{"formula": "rhombohedral InZnSrP₂", "sg": "R3̄m", "xc": "r2SCAN", "formation energy [eV/atom]": -0.81}
{"formula": "monoclinic CsC₂O₂", "sg": "C2/m", "xc": "HSE06", "calculated band gap [eV]": 4.16}
{"formula": "orthorhombic SnO", "sg": "Pbca", "xc": "HSE06", "formation energy [eV/atom]": -1.23, "experiment": "SnO (tetragonal, P4/nmm): formation enthalpy = -286 kJ/mol"}
{"formula": "tetragonal Pd₉Y₃B₂", "sg": "P4/mmm", "xc": "r2SCAN", "magnetic moment [μB/atom]": 0.00}
{"formula": "hexagonal WLi₃O₃N", "sg": "P6₃mc", "xc": "r2SCAN", "bulk modulus [GPa]": 61, "shear modulus [GPa]": 33, "Young's modulus [GPa]": 83}
{"formula": "hexagonal In₂Mg₃Ba", "sg": "P6/mmm", "xc": "r2SCAN", "calculated band gap [eV]": 0.00}
{"formula": "tetragonal Au₂Pd", "sg": "I4/mmm", "xc": "r2SCAN", "volume [Å³/atom]": 16.7}
{"formula": "Lu2IrHg", "sg": "Fm-3m", "xc": "r2SCAN", "density [g/cm³]": 14.80, "energy above competing phases [meV/atom]": 80, "cohesive energy [eV/atom]": 4.77, "states at Fermi level [per eV per atom]": 0.51}